Calculated properties

r2SCAN gives a (1 2 1)-oriented surface of ordered Zr0.5Ti0.5O2 (P2/c) a surface formation energy of 0.88 J/m2.
r2SCAN+U gives LiCu2O2 (Pnma) a total magnetic moment per atom of 0.00 Bohr magnetons per atom.
r2SCAN predicts that GdCu3O3 (Pnna) has an average volume per atom of 13.8 Å³ per atom.
r2SCAN gives Sr3RhO5 (Immm) a maximum local magnetic moment of 0.40 μ_B, a magnetization of 0.00 T and a FM stabilisation energy against the most favourable competing order of -13 meV per magnetic atom.